## gaseous InI3
ωB97M-V//r2SCAN+rVV10 results
remark: only r2SCAN+rVV10 has a lab check's verdict
dimerisation energy (per dimer, negative if bound): -1.07 eV

## gaseous GaF2(CH3)
r2SCAN+rVV10 results
dimerisation energy (per dimer, negative if bound): -1.89 eV

## gaseous AlF2Cl
RPBE//r2SCAN+rVV10 results
remark: only r2SCAN+rVV10 has a lab check's verdict
dimerisation energy (per dimer, negative if bound): -1.54 eV